Within r2SCAN-D4/SMD//B3LYP-D4, the aqueous In(OH)2(H2O)-OIn(OH)2(H2O) + HF + H3O⁺ reaction (In–O cleavage, In2O3 cluster model) (route starting with metal binding of the new group, in 1 M pre-associated etchant with 3 extra explicit solvent waters) (remark: this method missed its lab check; the metal has fewer neighbors than in many solids, so may react far more easily than its film; the metal may hold too few waters; ωB97M-V's barriers on metals are below measured ones; forms with a further bridge, which can be much lower, were left out) is found to have a maximum Gibbs energy rise from the reactants or any minimum to a later transition state at 25 °C of 62.7 kJ/mol and a log10 of the Eyring rate constant per bond (s⁻¹) at 25 °C and 1 M preassociated etchant of 1.8. Within PBE0-D3(BJ)/SMD//B3LYP-D4, the reaction of the F⁻ anion with MoO2(OH)–OMoO2OH (model compound for MoO3) that cleaves the Mo–O linkage in water (3 added explicit waters, c(etchant) = 1 mol/L, via initial addition of the new group to the metal) (remark: this method missed its lab check; the vibrations don't confirm a saddle; the metal has fewer neighbors than in many solids, so may react far more easily than its film; the metal may hold too few waters; ωB97M-V's barriers on metals are below measured ones; forms with a further bridge, which can be much lower, were left out) is found to have a maximum Gibbs energy rise from the reactants or any minimum to a later transition state at 25 °C of 27.4 kJ/mol and a lg(k/s⁻¹) per bond from Eyring theory at 25 °C and c(etchant) = 1 mol/L of 8.0. Si–O bond cleavage in Si(OH)3-OSiF3 (a cluster model of SiO2) by HF in aqueous solution (microsolvated by 3 extra waters, 1 mol/L etchant, associative route, not the most favorable path found) was studied in ωB97M-V/SMD//B3LYP-D4 (remark: this method missed its lab check), where its maximum Gibbs energy rise from the reactants or any minimum to a later transition state at 25 °C equals 46.1 kJ/mol. the aqueous cleavage of the Si-O bond of Si(CH2NH2)(OH)2-OSiH3 (a cluster model of a low-k film or a silane's monolayer) by water (helped by H3PO4) (microsolvated by 3 extra waters, 1 mol/L etchant, associative route, not the most favorable path found) was studied in PBE0-D3(BJ)/SMD//B3LYP-D4 (remark: this method missed its lab check), where its maximum Gibbs energy rise from the reactants or any minimum to a later transition state at 25 °C equals 64.3 kJ/mol. Ga–P bond cleavage in Ga(OH)2(H2O)-PH2 (a cluster model of GaP) by HF in aqueous solution (no further explicit waters, etchant at 1 mol/L, a path on which the metal first binds the new group) was studied in ωB97M-V/C-PCM//B3LYP-D4 (remark: this method missed its lab check; the metal has fewer neighbors than in many solids, so may react far more easily than its film; the metal may hold too few waters; ωB97M-V's barriers on metals are below measured ones), where its maximum Gibbs energy rise from the reactants or any minimum to a later transition state at 25 °C equals 82.2 kJ/mol and its lg(k/s⁻¹) per bond from Eyring theory at 25 °C and c(etchant) = 1 mol/L equals -1.6. Within r2SCAN-D4/SMD//B3LYP-D4, the aqueous cleavage of the Si-Si bond of Si(SiH3)2(OH)-SiH3 (a cluster model of silicon) by NH3 (3 further explicit waters, etchant at 1 mol/L, direct path with no adduct) (remark: this method missed its lab check) is found to have a maximum Gibbs energy rise from the reactants or any minimum to a later transition state at 25 °C of 123.0 kJ/mol and a lg(k/s⁻¹) per bond from Eyring theory at 25 °C and c(etchant) = 1 mol/L of -8.8. Within r2SCAN-D4/SMD//B3LYP-D4, the aqueous cleavage of the B-O bond of [B(OH)F2-OSiH3]⁻ (a cluster model of borosilicate glass) by H3PO4 (3 additional explicit water molecules, 1 M etchant, direct pathway without an adduct, not the lowest path found) (remark: this method missed its lab check) is found to have a maximum Gibbs energy rise from the reactants or any minimum to a later transition state at 25 °C of 76.2 kJ/mol. the aqueous cleavage of the Si-C bond of SiF3-CH3 (a cluster model of a low-k organosilicate) by acid hydrolysis with H3O⁺ (1 further explicit water, etchant at 1 mol/L, associative path) was studied in ωB97M-V/SMD//B3LYP-D4 (remark: this method missed its lab check; with so few waters the separated reactants lie too high, so the etchant seems too reactive), where its maximum Gibbs energy rise from the reactants or any minimum to a later transition state at 25 °C equals 202.7 kJ/mol, its lg(k/s⁻¹) per bond from Eyring theory at 25 °C and c(etchant) = 1 mol/L equals -22.7 and its Eyring log(k2/M⁻¹ s⁻¹) per bond at 25 °C and infinite dilution equals -22.7. Within LC-ωPBE-D3(BJ)/SMD//B3LYP-D4, H3O⁺-mediated Hf–O bond hydrolysis in Hf(OH)3–OHf(OH)3 (HfO2 cluster model) in aqueous solution (1 further explicit water, etchant at 1 mol/L, hydrolysis) (remark: this method missed its lab check; the metal has fewer neighbors than in many solids, so may react far more easily than its film; the metal may hold too few waters; with so few waters the separated reactants lie too high, so the etchant seems too reactive; ωB97M-V's barriers on metals are below measured ones; forms with a further bridge, which can be much lower, were left out) is found to have a maximum Gibbs energy rise from the reactants or any minimum to a later transition state at 25 °C of 57.1 kJ/mol and a lg(k/s⁻¹) per bond from Eyring theory at 25 °C and c(etchant) = 1 mol/L of 2.8. the aqueous cleavage of the Ge-O bond of Ge(OH)3-OSi(OH)3 (a cluster model of SiGe's oxide) by HF with H3O⁺ (3 further explicit waters, etchant at 1 mol/L, its parts already together, associative path) was studied in LC-ωPBE-D3(BJ)/SMD//B3LYP-D4 (remark: this method missed its lab check), where its maximum Gibbs energy rise from the reactants or any minimum to a later transition state at 25 °C equals 37.0 kJ/mol and its log10 of the Eyring rate constant per bond (s⁻¹) at 25 °C and 1 M preassociated etchant equals 6.3. Within PBE0-D3(BJ)/SMD//B3LYP-D4, the aqueous cleavage of the Si-N bond of Si(NH2)2F-NHSiH3 (a cluster model of silicon nitride) by water (6 further explicit waters, in pure water, associative path) (remark: this method missed its lab check; ωB97M-V's Si-N barriers are far below those from measured etch rates) is found to have a maximum Gibbs energy rise from the reactants or any minimum to a later transition state at 25 °C of 49.7 kJ/mol and a log10 of the Eyring rate constant per bond (s⁻¹) in pure water at 25 °C of 4.1. the aqueous oxidation of the Si-Si bond of Si(OH)-Si across the dimer of a nine-atom cage cut from Si(100) and capped with H (a cluster model of silicon) by peracetic acid (3 additional explicit water molecules, 1 M etchant, stepwise oxidation) was studied in ωB97M-V/SMD//B3LYP-D4 (remark: this method missed its lab check), where its maximum Gibbs energy rise from the reactants or any minimum to a later transition state at 25 °C equals 77.6 kJ/mol, its lg(k/s⁻¹) per bond from Eyring theory at 25 °C and c(etchant) = 1 mol/L equals -0.8 and its Eyring log(k2/M⁻¹ s⁻¹) per bond at 25 °C and infinite dilution equals -0.8. Within ωB97M-V/SMD//B3LYP-D4, Si–N bond cleavage by aqueous OH⁻ in the silicon nitride cluster model Si(NH2)F2-N(SiH3)2 (plus 3 explicit H2O, etchant conc. 1 M, proceeding associatively) (remark: this method missed its lab check; ωB97M-V's Si-N barriers are far below those from measured etch rates) is found to have a maximum Gibbs energy rise from the reactants or any minimum to a later transition state at 25 °C of 62.3 kJ/mol and a lg(k/s⁻¹) per bond from Eyring theory at 25 °C and c(etchant) = 1 mol/L of 1.9. Within ωB97M-V/C-PCM//B3LYP-D4, cleavage of the Si–C bond in Si(OH)3-CH3, a molecular model of low-k organosilicate glass, by aqueous HF + H3O⁺ (associative mechanism, 3 additional explicit waters, preformed etchant complex at 1 mol/L) (remark: this method missed its lab check) is found to have a maximum Gibbs energy rise from the reactants or any minimum to a later transition state at 25 °C of 161.6 kJ/mol and a log10 of the Eyring rate constant per bond (s⁻¹) at 25 °C and 1 M preassociated etchant of -15.5. Within LC-ωPBE-D3(BJ)/SMD//B3LYP-D4, the breaking of the Si-Si bond in SiH2-SiH2 by OH⁻ in water (amorphous silicon modeled as the ring SiH2(SiH2)3) (microsolvated by 3 additional H2O, c(etchant) = 1 mol/L, direct path without an adduct) (remark: this method missed its lab check) is found to have a maximum Gibbs energy rise from the reactants or any minimum to a later transition state at 25 °C of 58.4 kJ/mol and a lg(k/s⁻¹) per bond from Eyring theory at 25 °C and c(etchant) = 1 mol/L of 2.6. Within DLPNO-CCSD(T)/CBS//B3LYP-D4 plus ωB97M-V/SMD solvation, the aqueous oxidation of the Ge-Si bond of GeH2(SiH3)-SiH3 (a cluster model of SiGe) by peracetic acid (3 further explicit waters, etchant at 1 mol/L, one-step oxidation) (remark: this method missed its lab check; ωB97M-V's barriers for Ge and SiGe are far above those from measured etch rates) is found to have a maximum Gibbs energy rise from the reactants or any minimum to a later transition state at 25 °C of 114.5 kJ/mol and a lg(k/s⁻¹) per bond from Eyring theory at 25 °C and c(etchant) = 1 mol/L of -7.3.